4H-silicon carbide, pair made of F substituting for C and a missing C atom, C h site and C k site, spin polarization 0 μB at q=+1, 1 μB at q=0, metastable atomic arrangement at q=0; DD-r2SCAN (remark: it has rearranged away from the named sites; such barriers missed their lab check, and real ones can be far lower); electron capture barrier from Marcus theory (initial charge state +1) 0.15 eV; Marcus activation energy for hole capture by the defect in charge state 0 1.93 eV